## TaNbSn in I4mm
PBEsol, harmonic results
tin mean force constant ⟨F⟩ calculated with PBEsol: 162 N/m